Q: What does EAM (force field) give for TaPt2Ni (space group I4/mmm, No. 139) (remark: doubtful: it relaxed to a cell whose proportions differ from the given one's by over 8%)?
A: The volume is 14.4 Å³/atom.

Q: What does r2SCAN+SOC give for LaDyCo4B2C2 (space group Amm2, No. 38) (1 + 1 superlattice) (remark: not the ground state)?
A: The calculated E_gap is 0.00 eV.

Task: estimate the PBEsol result for TiVN2 (space group P-3m1, No. 164) (3 + 3 superlattice).
Answer: volume 8.9 Å³/atom

Task: estimate the r2SCAN result for Sr2CdSi (space group Amm2, No. 38).
Answer: volume 31.9 Å³/atom

Q: What does r2SCAN+D3(BJ) give for a sheet of Sb2SSe2?
A: The EA is 4.76 eV.

Q: What does PET-OMat-S (machine-learned potential) give for Fe3Pt (space group Pmmn, No. 59)?
A: The VRH shear modulus G is 83.01 GPa, the isotropic Young's modulus in the Voigt–Reuss–Hill (VRH) scheme is 197.2 GPa, the max. Γ phonon freq. (computed cell) is 264.0 1/cm, the polycrystalline Poisson's ratio ν (Hill average) is 0.188, the longitudinal acoustic velocity (polycrystalline average) is 4.070 km s⁻¹ and the polycrystalline transverse sound velocity is 2.524 km s⁻¹.

Q: What does LDA give for ReMoB2 (space group I-4m2, No. 119) (1 + 1 superlattice)?
A: The DOS within ~0.4 eV of EF is 0.459 states/eV per atom.

Task: estimate the r2SCAN result for Li2TaNbFe2Sn2 (space group P-4m2, No. 115) (1 + 1 superlattice).
Answer: formation energy per atom -0.10 eV atom⁻¹

Task: estimate the PBEsol result for FeMoCoPt (space group P4/mmm, No. 123) (2 + 2 superlattice).
Answer: calculated E_gap 0.00 eV

Task: estimate the r2SCAN result for HfTiV4Mo2N4 (space group Pmn21, No. 31) (2 + 2 superlattice).
Answer: mean interatomic distance between hafnium and its 3 nearest neighbouring atoms 2.104 Å

Q: What does HSE06 give for Cs2KCu3AsP (space group R3m, No. 160)?
A: The volume is 29.3 Å³/atom.

Task: estimate the r2SCAN+rVV10 result for ReWTe4 (space group P-6m2, No. 187) (1 + 1 superlattice).
Answer: formation energy per atom 0.04 eV atom⁻¹

Task: estimate the OFR2 result for MoAs2 (space group Cmc21, No. 36).
Answer: DOS within ~0.4 eV of EF 0.262 states/eV per atom

Task: estimate the WC result for NbWIr6 (space group P-6m2, No. 187) (1 + 1 superlattice).
Answer: calculated E_gap 0.00 eV

Task: estimate the WC result for InAu2Bi (space group Amm2, No. 38).
Answer: DOS within ~0.4 eV of EF 0.392 states/eV per atom

Task: estimate the LDA result for V3Mo3Si2 (space group R-3, No. 148) (2 + 2 superlattice).
Answer: DOS within ~0.4 eV of EF 0.528 states/eV per atom